Calculated properties

formula, symmetry, case, method, surface formation energy [J/m²]
orthorhombic Sn4Pt, Ccce, (010) surface plane, PBEsol, 0.48